Calculated properties

## RbTl2AsBr6 (R-3, rhombohedral)
r2SCAN+rVV10 shifted to the HSE06 gap results
n(0): 2.12
high-frequency dielectric constant ε∞: 4.49
refractive index at a wavelength of 589 nm: 2.24
birefringence in the long-wavelength limit: 0.001
589 nm birefringence: 0.004
Abbe's number: 12